At the DD-PBE0 on HSE06 geometries level, interstitial Fe next to interstitial H in diamond cubic Si [Fd-3m] (charge +2, spin 3/2, about Cs symmetry, nucleus: Si with 4 Si at 2.35 to 2.41 Å and 1 Fe at 2.77 Å, 2.77 Å from the atom with the most spin, mean of 2 alike) (remark: the isotropic part lacks core polarization) shows an isotropic ²⁹Si hyperfine parameter A_iso of -5.02 MHz and an anisotropic ²⁹Si hyperfine constant b (A∥ = a + 2b) of -0.58 MHz.